formula & case & theory & remark & oxygen-17 quadrupolar coupling C_Q [MHz] & electric-field-gradient (EFG) asymmetry η \\
\hline
non-crystalline InGaZnO4 & O atom (of a hydroxyl; neighbours Zn at 2.02 Å (which has 3 O), Zn at 2.14 Å (5 O), In at 2.37 Å (6 O); H at 0.966 Å; 0.97 Å from the defect) at interstitial H (charge -1; as a hydroxyl; nearest metals Zn at 2.5 Å, Ga at 2.7 Å, Zn at 2.7 Å, In at 2.8 Å and Zn at 2.8 Å) & DFT-r2SCAN & such values missed their lab check; a learned potential made the glass; metals trap two of the electrons, and in HSE06 such forms are almost never as stable as charge +1; includes a lasting rearrangement of the glass & -6.90 & 0.27 \\